Simulation summary

| crystal | symmetry | method | energy of mixing from ZnTiO3 and MgTiO3 in the R-3 structure [meV/atom] |
|---|---|---|---|
| ordered Mg0.5Zn0.5TiO3 | R3, #146 | r²SCAN | -2.135 |